| Formula | Symmetry | System | Functional | Remark | Result |
|---|---|---|---|---|---|
| Ca2H8PdPt | #12 | - | vdW-DF-cx | - | volume 10.5 Å³ per atom |
| PtTeSe | Pmn21 | - | r2SCAN+SOC | - | density of states within about 0.2 eV of the Fermi level 0.530 states/eV per atom |
| BeHg2Zn2Se5 | I-4m2 | -2.4% uniaxial strain along [100] | PET-OMAD-S+D3(BJ) (machine-learned potential) | - | lowest optical phonon at the zone centre (negative if imaginary) 22.98 cm⁻¹ |
| Zr3Ti3C4 | C2 | - | PET-OMAD-S (machine-learned potential) | - | shear modulus (Hill average) 88.85 GPa; Young's modulus (Hill average) 228.4 GPa; Poisson's ratio (Hill average) 0.285; longitudinal speed of sound in a polycrystal 7.174 km/s; transverse speed of sound in a polycrystal 3.930 km/s; elastic Debye temperature 548.8 K |
| Bi2Ir2SSe | #4 | - | PET-MAD-S 1.6 (machine-learned potential) | - | bulk modulus 129 GPa |
| Mo7Nb | #229 | - | MACE-MPA-0 (machine-learned potential) | - | longitudinal speed of sound in a polycrystal 6.667 km/s; transverse speed of sound in a polycrystal 3.292 km/s; elastic Debye temperature 436.5 K |
| Cs2NaGaBr6 | Fm-3m | on the lattice of Cs2NaInBr6 | GGA-PBEsol | without LO-TO splitting | highest zone-center phonon 176 cm⁻¹ |
| AgInSe3Zn | #1 | - | GGA-PBEsol | - | highest zone-centre vibration of the computed cell 226.8 cm⁻¹ |
| Al3NiPt4 | #139 | - | PET-OMat-S (machine-learned potential) | - | elastic Debye temperature 342.2 K |
| Co4GaInY4 | #12 | - | LDA | - | magnetic moment 0.03 μB per atom |
| Ge3PbTi8 | #44 | under 5 GPa pressure | PET-MAD-S 1.6 (machine-learned potential) | - | volume 15.9 Å³ per atom |
| C5HfMo2Si2 | #156 | - | LDA | - | volume 11.9 Å³ per atom |
| BaPdZn2 | #166 | +1.2% (0001) biaxial strain | HSE12s+SOC | - | density of states within about 0.2 eV of the Fermi level 0.544 states/eV per atom; mean Fermi velocity 5.658 10⁵ m/s; energy relative to the unstrained cell 2.460 meV/atom; mean in-plane stress, positive in tension 1.431 GPa |
| I2Pb2Te | #166 | - | LDA | - | formation energy -0.71 eV per atom |
| InN4ScY2 | #123 | -1.5% (001) biaxial strain | GGA-PBEsol | - | energy relative to the unstrained cell 7.346 meV/atom; mean in-plane stress, positive in tension -6.171 GPa |
| YLu3C2F4 | Cm | - | GGA-PBEsol | - | shear modulus (Hill average) 21.49 GPa; Young's modulus (Hill average) 51.99 GPa; Poisson's ratio (Hill average) 0.210; longitudinal speed of sound in a polycrystal 2.836 km/s; transverse speed of sound in a polycrystal 1.718 km/s |